Ba₂ZrSnO₆ (Fm3̄m, cubic) by LDA -> polycrystalline shear modulus in the Voigt-Reuss-Hill approximation 101.5 GPa, VRH Young's modulus 254.4 GPa, single-crystal elastic constant C11 323.4 GPa, single-crystal elastic constant C12 96.48 GPa, single-crystal elastic constant C44 94.17 GPa, Poisson's ratio (Hill) 0.254
LaYTa₂O₈ (C2, monoclinic), neutral La interstitial, calculated in a cell of 24 atoms by r²SCAN -> theoretical largest gap near E_F 2.801 eV, theoretical highest occupied to lowest unoccupied eigenvalue gap 0.000 eV
ordered AlP₀.₂As₀.₆Sb₀.₂ (Cm, monoclinic) by PBEsol -> theoretical minimum direct energy gap 0.735 eV
BaCuF₄ (Cmc2₁, orthorhombic), neutral F vacancy (site 1 of 4), 24-atom simulation cell, with respect to the elemental phases by PBEsol -> energy of formation 2.7 eV
schiavinatoite (BNbO₄), (110) face, 8.7 Å thick film by WC -> E_vac − E_VBM 7.7 eV
ordered Sn₀.₈Ge₀.₂S₀.₆Te₀.₄ (R3m, rhombohedral), (010) face, 6.2 Å thick film by r²SCAN -> E_vac − E_VBM 4.6 eV
vacancy-ordered double perovskite rubidium hexachloropalladate(IV) by PBEsol -> density 3.404 g/cm3, average distance from each atom to its closest neighbor 2.579 Å, unit cell dimension a 9.852 Å, Rb–neighbour distance averaged over the 12 closest atoms 3.486 Å [observed: a = 9.87 Å (cubic)]
Pt₃CuAl₄ (R3, rhombohedral), Cd on the Cu site, 1 of 4 replaced by r²SCAN -> mean density of states in a window of roughly ±0.4 eV centred on E_F 0.239 states/eV per atom